Calculated properties

Crystal; Case; Functional; Remark; Energy of the transition state less that on the clean surface, both relative to the gas [eV]
reaction Ru(PhEt)(chd)* → Ru(chd)* + PhEt* on Ru(0001) precovered with 0.6 PhEt per nm²; 1.59 nm² cell, PhEt: ethylbenzene, chd: 1,3-cyclohexadiene; optB88-vdW//rev-vdW-DF2; "the same calculation in rev-vdW-DF2 missed its lab check on clean surfaces' barriers; the clean surface's value is doubtful; DFT didn't follow the whole path"; -0.15